## gas-phase reaction WOF4(AsH3) → WOF4 + AsH3
PBE0-D3(BJ) results
W-As distance to the leaving ligand in the reactant: 3.076 Å
total Wiberg-Mayer bond order to the leaving ligand: 0.19
relaxed force constant of the bond that breaks: 27 N/m
Bader charge on the leaving ligand in the reactant: 0.11 e
electronic dissociation energy to unrelaxed fragments: 51 kJ/mol